Computed values

Compound, Space group, Method, Theoretical electronic band gap [eV]
Rb2PdF3Br, Amm2, HISS, 3.76